DFT results

| Compound | Space group | System | Method | Remark | Result |
|---|---|---|---|---|---|
| C40 tantalum digermanide | - | (0001) surface plane, 6.7 Å film | r2SCAN | - | D(E) averaged from about 0.2 eV below to about 0.2 eV above E_F 0.601 states/eV per atom |
| PtCu3 | C2/m | (010) surface plane, 8.1 Å film | LDA | - | D(E) averaged from about 0.2 eV below to about 0.2 eV above E_F 0.325 states/eV per atom |
| C54-titanium disilicide | - | (001) surface plane, 8.5 Å film | r2SCAN | - | D(E) averaged from about 0.2 eV below to about 0.2 eV above E_F 0.697 states/eV per atom |
| TiVSi4 | P2/c | (001) surface plane, 8.1 Å film | LDA | - | D(E) averaged from about 0.2 eV below to about 0.2 eV above E_F 0.652 states/eV per atom |
| Ir (iridium) | - | (111)-oriented film, about 11 Å thick, with Pd for the outermost Ir | r2SCAN | - | D(E) averaged from about 0.2 eV below to about 0.2 eV above E_F 0.928 states/eV per atom |
| LaYTe6 | Amm2 | sheet, 1 layer | LDA | - | D(E) averaged from about 0.2 eV below to about 0.2 eV above E_F 0.235 states/eV per atom |
| MnFePBr | Pmm2 | ultrathin sheet, 2 layers | LDA | - | D(E) averaged from about 0.2 eV below to about 0.2 eV above E_F 0.740 states/eV per atom; spin polarisation in the vicinity of the Fermi level 32.64 %; highest spin magnetic moment among all atomic sites 2.621 μ_B |
| TiNiCu | I4mm | (110) surface, 8.7 Å film | PBE | - | D(E) averaged from about 0.2 eV below to about 0.2 eV above E_F 0.571 states/eV per atom |
| FeMoSi2 | P21 | (001) surface, 9.4 Å film | PBEsol | - | D(E) averaged from about 0.2 eV below to about 0.2 eV above E_F 0.932 states/eV per atom; spin polarisation in the vicinity of the Fermi level -11.85 %; highest spin magnetic moment among all atomic sites 1.380 μ_B |
| MnP-type chromium phosphide | - | (100) surface plane, 10.6 Å film | optB88-vdW | doubtful | D(E) averaged from about 0.2 eV below to about 0.2 eV above E_F 0.939 states/eV per atom |
| SbNbS4 | P2/m | sheet, 3 layers | PBE+D3(BJ) | - | D(E) averaged from about 0.2 eV below to about 0.2 eV above E_F 0.176 states/eV per atom |
| Cu (copper) | - | (001) surface plane, 5.3 Å film | PBE | - | D(E) averaged from about 0.2 eV below to about 0.2 eV above E_F 0.320 states/eV per atom |
| δ-TiH2 | Fm-3m | (111) surface, 5.1 Å film | PW91 | - | D(E) averaged from about 0.2 eV below to about 0.2 eV above E_F 0.694 states/eV per atom |
| TaNbAsP | Imm2 | - | optB88-vdW | - | D(E) averaged from about 0.2 eV below to about 0.2 eV above E_F 0.148 states/eV per atom |
| W (tungsten) | - | (110) surface plane, 8.9 Å film | PBEsol | - | D(E) averaged from about 0.2 eV below to about 0.2 eV above E_F 0.721 states/eV per atom |
| HfSe | P-6m2 | (11-20) surface plane, 8.7 Å film | rSCAN | - | D(E) averaged from about 0.2 eV below to about 0.2 eV above E_F 0.506 states/eV per atom |
| NbB (niobium monoboride) | - | (001)-oriented film, about 8 Å thick, with V for the outermost Nb | LDA | doubtful | D(E) averaged from about 0.2 eV below to about 0.2 eV above E_F 0.334 states/eV per atom |
| hexagonal palladium silicide | - | (10-10) surface plane, 22.2 Å film | r2SCAN | - | D(E) averaged from about 0.2 eV below to about 0.2 eV above E_F 0.197 states/eV per atom |
| SrPb | Cmcm | - | r2SCAN | - | D(E) averaged from about 0.2 eV below to about 0.2 eV above E_F 0.379 states/eV per atom; average Fermi velocity 5.301 10⁵ m/s |
| Hf3TaSe8 | C2/m | sheet, 1 layer | LDA | - | D(E) averaged from about 0.2 eV below to about 0.2 eV above E_F 0.304 states/eV per atom |
| CdNiTiTe4 | R3m | ultrathin sheet, 2 layers | LDA | - | D(E) averaged from about 0.2 eV below to about 0.2 eV above E_F 0.746 states/eV per atom |
| InBi (indium bismuthide) | - | (100)-oriented film, about 10 Å thick | PBEsol | - | D(E) averaged from about 0.2 eV below to about 0.2 eV above E_F 0.383 states/eV per atom |
| body-centered cubic tantalum | - | (111) surface plane, 4.7 Å film | PBE | - | D(E) averaged from about 0.2 eV below to about 0.2 eV above E_F 0.978 states/eV per atom |
| TiIrSi2 | P21/m | (001) surface, 12.0 Å film | PBEsol | - | D(E) averaged from about 0.2 eV below to about 0.2 eV above E_F 0.572 states/eV per atom |